Calculated properties

Formula  Case  Method  Remark  Result
gaseous WI  name: tungsten monoiodide  B2GP-PLYP-D3(BJ)//ωB97X-D3(BJ)  not checked against measurements; includes a large, rough spin-orbit shift; a ground state's spin is unsure  EA_adiab 1.63 eV
gaseous Cu(acac)(CO)  name: (acetylacetonato)(carbonyl)copper  r2SCAN-D4//ωB97X-D3(BJ)  not checked against measurements; the ion is at best metastable  EA_adiab 0.07 eV; anion vertical detachment energy 0.52 eV